Calculated properties

## Pb2Cd3SeTe4 (space group I4mm)
SG4 results
density of states within about 0.2 eV of the Fermi level: 0.249 states/eV per atom

## orthorhombic Li2NaTaSe2S2 (space group Fmm2)
r2SCAN meta-GGA results
energy of formation: -1.27 eV per atom

## tetragonal rutile vanadium dioxide, [110], [001] shear strain component = +3.38%
r2SCAN meta-GGA results
density of states within about 0.2 eV of the Fermi level: 0.458 states/eV per atom
spin polarisation near the Fermi level: 100 %
largest spin moment on one atom: 0.962 μB
energy relative to the unstrained cell: 4.576 meV/atom
shear stress: 4.405 GPa

## tetragonal Ag2CdSnTe4 (space group I-42m)
PET-OMat-S (machine-learned potential) results
shear modulus (Hill average): 11.70 GPa
Young's modulus (Hill average): 31.68 GPa
elastic constant C11: 44.72 GPa
elastic constant C12: 32.12 GPa
elastic constant C13: 31.39 GPa
elastic constant C33: 44.76 GPa

## rhombohedral ordered CoGa0.75Al0.25 (space group R-3m), at 3 gigapascals
r2SCAN meta-GGA results
volume: 11.3 Å³ per atom

## monoclinic MoSeTe (space group Cm), -1.5% (100) biaxial strain, out-of-plane dimension fixed
r²SCAN+rVV10 results
mean distance to the nearest neighbour: 2.587 Å
shortest distance from Te to its first shell of neighbours: 2.696 Å
longest distance from Te to its first shell of neighbours: 2.711 Å

## tetragonal ordered In2.5Ga0.5Te4 (space group I-4), at 2 gigapascals
r2SCAN meta-GGA results
lattice constant a: 9.945 Å
lattice constant c: 8.820 Å
density: 6.338 g/cm³
mean distance to the nearest neighbour: 2.815 Å
shortest distance from Te to its first shell of neighbours: 2.696 Å
longest distance from Te to its first shell of neighbours: 3.180 Å

## hexagonal titanium dioxide (space group P63/mmc)
GGA-PBEsol results
mean electron mass: 0.99 electron masses
observed: TiO2 (anatase, I41/amd): electron mass 1 m_e (approximate)